monoclinic hafnium oxide, In–N defect pair (In_Hf–N_O), most favourable atomic arrangement for each defect charge by DD-r2SCAN (remark: not checked against measurements) → E(4+/3+) - E_VBM 0.92 eV, ∂(ε(+4/+3) − E_VBM)/∂P -20 meV/GPa, pressure coefficient of E_C − ε(+4/+3) 28 meV/GPa
alpha-Al2O3 (space group R-3c), C on O's site next to Y on Al's site, in its lowest form at each charge by r²SCAN (remark: not checked against measurements) → E(0/-) - E_VBM 3.19 eV, ∂(ε(0/-1) − E_VBM)/∂P 12 meV/GPa, pressure coefficient of E_C − ε(0/-1) 37 meV/GPa
zinc-blende indium phosphide (space group #216), antisite In on the P sublattice (In_P), total magnetic moment 1 μB for q = -1 and 0 μB for q = -2 by HSE → E(-/2-) - E_VBM 1.29 eV, E_CBM - E(-/2-) 0.06 eV
4H-SiC (space group P63mc), vacancy of C next to interstitial H, on the hexagonal site of C, net spin 1 μB at charge +2 and 0 μB at charge +1, in a metastable form at charge +1 by r²SCAN (remark: one charge is never the lowest (negative U); this method missed its lab check) → E(2+/+) - E_VBM 0.49 eV, E_CBM - E(2+/+) 2.11 eV
ZrSiO4 (space group I41/amd), Al on Si's site, net spin 2 μB at charge +1 and 1 μB at charge 0 by HISS (remark: the same atoms are lower as another defect; this method missed its lab check) → E(+/0) - E_VBM 0.78 eV, E_CBM - E(+/0) 6.63 eV
zinc-blende cadmium telluride (space group #216), substitutional Ti on the Cd site (Ti_Cd) by G0W0@r2SCAN + r2SCAN+rVV10 relaxation energies (remark: spin-orbit coupling matters here, and is left out; less sure for a partly filled d or f shell; not converged with the cell's size; not checked against measurements) → E(2+/+) - E_VBM 0.62 eV
rock-salt PbSe (space group Fm-3m), Ag on Pb's site by DD-RSH-CAM + a hydrogenic model with r2SCAN's band mass (remark: spin-orbit coupling matters here, and is left out; less sure for a partly filled d or f shell; this method missed its lab check) → E(0/-) - E_VBM 0.00 eV, E_CBM - E(0/-) 0.54 eV
Zn4SeS3 (space group P-43m), interstitial Ar, an ordered alloy by HSE (remark: the carriers may be the host's own; a lower state may be missing; the host's gap may be too narrow; this method missed its lab check) → E(2+/0) - E_VBM 1.02 eV, E_CBM - E(2+/0) 2.01 eV
rhombohedral PZT 50/50 (space group #160), substitutional Re on the Ti site (Re_Ti) by r2SCAN with HSE06 band edges (remark: spin-orbit coupling matters here, and is left out; less sure for a partly filled d or f shell; a charge may not be stable; the host's gap is unsure) → E(3+/2+) - E_VBM 1.78 eV, E_CBM - E(3+/2+) 2.09 eV, E(2+/+) - E_VBM 2.01 eV, E_CBM - E(2+/+) 1.87 eV, E(+/0) - E_VBM 2.17 eV, E_CBM - E(+/0) 1.70 eV
wurtzite AlN (space group P63mc), W on Al's site, net spin 1 μB at charge +2 and 2 μB at charge +1 by DD-r2SCAN → E(2+/+) - E_VBM 2.63 eV, E_CBM - E(2+/+) 4.02 eV
CdI2-type hafnium disulfide, substitutional Ni on the Hf site (Ni_Hf) by DD-RSH-CAM (remark: less sure for a partly filled d or f shell; a charge may not be stable; this method missed its lab check) → E(0/-) - E_VBM 0.37 eV, E_CBM - E(0/-) 1.70 eV, E(-/2-) - E_VBM 0.39 eV, E_CBM - E(-/2-) 1.68 eV
YAG (YAG), substitutional Ba on the Al site (Ba_Al), 24d Wyckoff site with 4 oxygen neighbors, average site–O distance 1.77 Å by DD-RSH-CAM (remark: the host's gap may be too wide; this method missed its lab check) → E(+/-) - E_VBM 3.20 eV, E_CBM - E(+/-) 4.88 eV
zinc-blende ZnSe, In–vacancy defect pair (In_Zn–V_Se), most favourable atomic arrangement for each defect charge by HSE (remark: the pair may not be bound; not checked against measurements) → E(3+/+) - E_VBM 0.42 eV, ∂(ε(+3/+1) − E_VBM)/∂P -106 meV/GPa, pressure coefficient of E_C − ε(+3/+1) 178 meV/GPa
HfZrO4 (space group P21), K on Zr's site, an ordered alloy by HSE (remark: the host's gap may be too narrow) → E(+/-) - E_VBM 1.21 eV, E_CBM - E(+/-) 4.53 eV
zinc-blende Si0.5Ge0.5, substitutional Re on the Si site (Re_Si), ordered alloy, lowest-energy configuration for each charge state by DD-r2SCAN (remark: not checked against measurements) → E(+/0) - E_VBM 0.05 eV, ∂(ε(+1/0) − E_VBM)/∂P -9 meV/GPa, pressure coefficient of E_C − ε(+1/0) -8 meV/GPa
wurtzite BeO (space group P63mc), interstitial Ar by DD-RSH-CAM (remark: the carriers may be the host's own; a lower state may be missing; a charge may not be stable; the host's gap may be too wide; the guest may have taken a host atom's site; this method missed its lab check) → E(4+/3+) - E_VBM 0.49 eV, E_CBM - E(4+/3+) 11.18 eV, E(3+/2+) - E_VBM 0.97 eV, E_CBM - E(3+/2+) 10.69 eV